r²SCAN+SOC gives ZrTi2MoZn2 (space group Cmmm, No. 65) (-3% uniaxial strain parallel to [001]) a density of states within about 0.2 eV of the Fermi level of 0.844 states/eV per atom, an energy relative to the unstrained cell of 4.860 meV/atom and a uniaxial stress, positive in tension of -3.155 GPa.

HSE06 hybrid DFT predicts that ZrIrSi (space group P-62m, No. 189) has a density of states within about 0.2 eV of the Fermi level of 0.133 states/eV per atom.

revTPSS predicts that NbWGe2Si2 (space group C2/m, No. 12) ((001)-plane biaxial strain: +0.8%) has a density of states within about 0.2 eV of the Fermi level of 0.256 states/eV per atom.

r²SCAN+D3(BJ) gives Ni5AlSe2 (space group I4/mmm, No. 139) ((001)-plane biaxial strain: +0.75%) a density of states within about 0.2 eV of the Fermi level of 0.538 states/eV per atom, an energy relative to the unstrained cell of 0.787 meV/atom and a mean in-plane stress, positive in tension of 1.194 GPa.